Q: What does r²SCAN+rVV10 give for amorphous Si–Al–O–N (38 at.% Si, 2.9 at.% Al, 16.5 at.% O and 42.6 at.% N) (remark: a learned potential made the glass)?
A: The density is 2.95 g/cm³.

Q: What does r²SCAN+rVV10 give for amorphous SiTeS (atomic ratio Si:Te:S = 46:14:40) (remark: a learned potential made the glass)?
A: The density is 2.53 g/cm³.

Task: estimate the r²SCAN+rVV10 result for amorphous Si–Nb–La–O (21.9 at.% Si, 8.7 at.% Nb, 1.6 at.% La and 67.8 at.% O) (remark: a learned potential made the glass; the cells have voids).
Answer: density 2.89 g/cm³

Task: estimate the r²SCAN+rVV10 result for amorphous Si69Al31 oxynitride with 40% N (remark: a learned potential made the glass).
Answer: density 2.879 g/cm³, Young's modulus (Y) 158.953 GPa, mean cation coordination number 4.107, bond length averaged over all bonds 1.736 Å and ΔE<sub>f</sub> -2.191 eV per atom